With DFT-r2SCAN, we obtain for perovskite SrHfS3 [Pnma] a net magnetization of 0.00 μB per atom. Calculations on Al2Mg6Pt [P-62m] with DFT-r2SCAN yield a net magnetization of 0.00 μB per atom. Calculations on NaLaOsH6 [F-43m] with DFT-r2SCAN yield a net magnetization of 0.00 μB per atom. Calculations on GeIr2Si [P2_1/c] with DFT-PBEsol yield a net magnetization of 0.00 μB per atom. Calculations on CsCl-type HgLi with r2SCAN+rVV10 yield a net magnetization of 0.00 μB per atom. With DFT-r2SCAN, we obtain for OsTiW [I4mm] a net magnetization of 0.00 μB per atom. Calculations on Al4InP5 [I-4] with r2SCAN+rVV10 yield a net magnetization of 0.00 μB per atom. Calculations on FSTm [P6_3/mmc] with DFT-r2SCAN (remark: 4f moments left out) yield a net magnetization of 0.00 μB per atom. Calculations on CsAgO [Cmcm] with DFT-PBEsol yield a net magnetization of 0.00 μB per atom. Calculations on YSe [P-6m2] with DFT-r2SCAN yield a net magnetization of 0.43 μB per atom. With r2SCAN+rVV10, we obtain for aluminium trifluoride [I4_132] a net magnetization of 0.00 μB per atom. With DFT-r2SCAN, we obtain for Sc2Zr2OsPt3 [Pn-3m] a net magnetization of 0.00 μB per atom. Calculations on cadmium gallium oxide [Cmcm] with DFT-r2SCAN yield a net magnetization of 0.00 μB per atom. Calculations on B16Li5NdO28 [P1] with DFT-r2SCAN (remark: 4f moments left out) yield a net magnetization of 0.00 μB per atom. With DFT-PBEsol, we obtain for Ni2P2Sr [I4/mmm] a net magnetization of 0.00 μB per atom. Calculations on TlAg2InTe4 [I-42m] with r2SCAN+rVV10 yield a net magnetization of 0.00 μB per atom.